{"compound": "aminated m-HfO2(001) slab carrying bridge-bonded NH2 (3.8 nm⁻²) and bridge-bonded OH (3.8 nm⁻²)", "system": "reaction MoO2Cl2 → MoO2Cl* + Cl*, surface cell area 1.06 nm², p = 10 Pa", "method": "transition-state theory on rev-vdW-DF2//r2SCAN+rVV10", "remark": "this method missed its lab check on sticking probabilities; a lower path may exist; the slab has a lower form", "log10 of the rate constant from the adsorbed state in s⁻¹ at 250 °C": 6.0}